At the MS2 level, MgSc<sub>2</sub>Ir (space group P4/mmm, tetragonal) shows a near-Fermi-level density of states (DOS, window half-width ≈ 0.2 eV) of 0.566 states/eV per atom and a ⟨v<sub>F</sub>⟩ of 4.127 10⁵ m/s.